Calculated properties

Compound  Symmetry  Case  Method  Remark  Result
amorphous form of InGaZnO4  -  In atom (neighbours O at 2.08, 2.19, 2.21, 2.22, 2.30 and 2.33 Å; nearest metal Ga at 2.96 Å; 6.39 Å from the defect) at an O vacancy holding one H (charge 0; as H on metal; the missing O was bonded to 1 In and 3 Zn; nearest metals Zn at 1.7 Å, Zn at 1.9 Å, Zn at 2.6 Å, In at 2.7 Å and Ga at 3.2 Å)  LAK on r2SCAN geometries  a learned potential made the glass; this form is never the stable one in HSE06  net s spin on the atom (in its PAW sphere) 0.001 electrons; net p spin on the atom (in its PAW sphere) 0.000 electrons; net d spin on the atom (in its PAW sphere) 0.000 electrons
alpha-quartz SiO2  P3221  P on O's site, net spin 1 μB at charge +2 and 2 μB at charge +1, in a metastable form at charge +1  DFT-r2SCAN  it has rearranged away from the named sites  mass-weighted displacement ΔQ between the charge states (+2/+1) 8.44 amu^½ Å; largest displacement of an atom between the charge states (+2/+1) 0.74 Å